Computed values

DFT (PBEsol) gives HfV2S4 (Imma) a density of 5.888 g/cm³, a mean distance to the nearest neighbour of 2.419 Å, a lattice constant a of 7.834 Å, a lattice constant b of 7.838 Å, a lattice constant c of 7.508 Å and a mean distance from the S site to its 7 nearest neighbours of 2.645 Å.